According to HSE06 + one-dimensional multiphonon theory, a pair made of the oxygen vacancy and a substitutional indium impurity at the hafnium site in monoclinic HfO2 (O site type: 3 × Hf at mean 2.08 Å, spin polarization 1 μB at q = 0 and 0 μB at q = -1) (remark: one charge is never the lowest (negative U); one vibration describes it poorly; the host also self-traps holes; other routes probably dominate; such values missed their lab check badly, and real capture can be far faster) has a direct nonradiative multiphonon hole capture cross section at T = 300 K, initial charge state -1 of 5.8e-23 cm², a direct nonradiative multiphonon hole capture cross section at T = 150 K, initial charge state -1 of 4.1e-24 cm², a direct nonradiative multiphonon hole capture cross section at T = 450 K, initial charge state -1 of 7.5e-22 cm², a C_p (300 K, direct multiphonon capture, defect charge q = -1 before capture) of 3.8e-16 cm³/s and an activation energy of the hole capture cross section near 300 K for charge state -1 of 0.14 eV.
According to DD-r2SCAN + one-dimensional multiphonon theory with HSE06 coupling, a substitutional magnesium impurity at the silicon site in 4H-CSi (Si_k site, net magnetic moment 1 μB when the charge is -1 and 0 μB when it is -2) (remark: from an extrapolated curve; other routes probably dominate; such values missed their lab check badly, and real capture can be far faster) has a direct nonradiative multiphonon hole capture cross section at T = 300 K, initial charge state -2 of 8.7e-17 cm².
At the HSE06 + one-dimensional multiphonon theory level, interstitial ruthenium in wurtzite GaN in P63mc (μ_tot(q = +1) = 1 μB, μ_tot(q = 0) = 0 μB, q = +1 in a metastable atomic configuration) (remark: one charge is never the lowest (negative U); the spin is unsure; other routes probably dominate; such values missed their lab check badly, and real capture can be far faster) shows a direct multiphonon electron capture cross-section at 300 K, charge state +1 of 2.8e-15 cm², a direct multiphonon electron capture cross-section at 150 K, charge state +1 of 4.4e-15 cm², a direct multiphonon electron capture cross-section at 450 K, charge state +1 of 2.3e-15 cm², a direct multiphonon electron capture coefficient at 300 K for the defect in charge state +1 of 7.3e-08 cm³/s and a thermal activation energy of σ_n near 300 K, electron capture at q = +1 of -0.01 eV.
According to DD-r2SCAN + one-dimensional multiphonon theory with HSE06 coupling, the indium vacancy in GaInO4Zn in P2/m (ordered cation arrangement, at the In site with 6 O nearest neighbours, mean distance 2.19 Å, net magnetization 1 μB in charge state -2 and 0 μB in charge state -3) (remark: such values missed their lab check badly, and real capture can be far faster) has a direct multiphonon electron capture cross-section at 300 K, charge state -2 of 1.5e-19 cm².
At the HSE06 + one-dimensional multiphonon theory level, a substitutional sulfur impurity at the nitrogen site in beta-N4Si3 (N site type: 3 × Si at mean 1.73 Å, spin polarization 0 μB at q = +1 and 1 μB at q = 0) (remark: one charge is never the lowest (negative U); one vibration describes it poorly; from an extrapolated curve; near or past the s-wave limit, so it only shows fast capture; such values missed their lab check badly, and real capture can be far faster) shows a direct multiphonon electron capture cross-section at 300 K, charge state +1 of 7.8e-14 cm², a direct multiphonon electron capture cross-section at 150 K, charge state +1 of 9.7e-14 cm², a direct multiphonon electron capture cross-section at 450 K, charge state +1 of 7.2e-14 cm², a direct multiphonon electron capture coefficient at 300 K for the defect in charge state +1 of 1.1e-06 cm³/s and a thermal activation energy of σ_n near 300 K, electron capture at q = +1 of 0.00 eV.
According to HISS + one-dimensional multiphonon theory with HSE06 coupling, Zn on Si's site in diamond cubic Si in Fd-3m (net spin 1 μB at charge -1 and 0 μB at charge -2) (remark: this level is far from its measurements; other routes probably dominate; such values missed their lab check badly, and real capture can be far faster) has a direct multiphonon electron capture cross-section at 300 K, charge state -1 of 1.8e-19 cm².